## orthorhombic BiCuK2 (space group Cmcm, #63)
r²SCAN results
net spin moment: 0.00 μB/atom

## monoclinic Nd6O7Se2 (space group P2/m, #10)
r²SCAN results
heat of formation: -3.37 eV per atom